DFT results

At the DFT (PBE) level, the AuCuSn8 (010) surface [C222] (d_slab = 6.1 Å) shows a specific surface energy of 0.27 J/m^2.
At the DFT (r2SCAN) level, PbZnSSe [P3m1] shows a calculated widest DOS gap near the Fermi level EF of 0.469 eV and a calculated energy separation between the highest filled and lowest empty states of 0.469 eV.